compound	symmetry	theory	result
PtTeS	P3m1	r2SCAN+rVV10	interband ε_2 at 0.5 eV 5.0; interband ε_2 at 0.75 eV 15; interband ε_2 at 1 eV 30; interband ε_2 at 1.25 eV 51; interband ε_2 at 1.5 eV 32; interband ε_2 at 2 eV 25
AlZr₃	I4/mmm	r²SCAN	interband ε_2 at 0.5 eV 76; interband ε_2 at 0.75 eV 60; interband ε_2 at 1 eV 46; interband ε_2 at 1.25 eV 34; interband ε_2 at 1.5 eV 29; interband ε_2 at 2 eV 21
LaPtAl3	Pnma	r²SCAN	interband ε_2 at 0.5 eV 51; interband ε_2 at 0.75 eV 39; interband ε_2 at 1 eV 26; interband ε_2 at 1.25 eV 20; interband ε_2 at 1.5 eV 20; interband ε_2 at 2 eV 20
SnMoHf₂	P4/mmm	r²SCAN	interband ε_2 at 3 eV 20; interband ε_2 at 5 eV 8.9
Ir₂CoScB	P4/mmm	r²SCAN	interband ε_2 at 3 eV 21; interband ε_2 at 5 eV 11
LaMg2Ge2	I4/mmm	r²SCAN	interband ε_2 at 0.5 eV 27; interband ε_2 at 0.75 eV 24; interband ε_2 at 1 eV 19; interband ε_2 at 1.25 eV 12; interband ε_2 at 1.5 eV 11; interband ε_2 at 2 eV 20
AlZn₂Mn	P4/mmm	r²SCAN	interband ε_2 at 0.5 eV 21; interband ε_2 at 0.75 eV 17; interband ε_2 at 1 eV 13; interband ε_2 at 1.25 eV 17; interband ε_2 at 1.5 eV 22; interband ε_2 at 2 eV 19
Ca2RuCu3Ga4	P-4m2	r²SCAN	interband ε_2 at 3 eV 8.2; interband ε_2 at 5 eV 6.6
AgPtY₂	Pmc2₁	r²SCAN	interband ε_2 at 3 eV 8.2; interband ε_2 at 5 eV 5.9
W₃VB₄	Pmm2	r²SCAN	interband ε_2 at 3 eV 14; interband ε_2 at 5 eV 13
Ni₁₆La₇	I4̄2m	r²SCAN	interband ε_2 at 0.5 eV 54; interband ε_2 at 0.75 eV 47; interband ε_2 at 1 eV 40; interband ε_2 at 1.25 eV 38; interband ε_2 at 1.5 eV 30; interband ε_2 at 2 eV 23
PtMg	P4/mmm	r²SCAN	interband ε_2 at 3 eV 7.5; interband ε_2 at 5 eV 4.8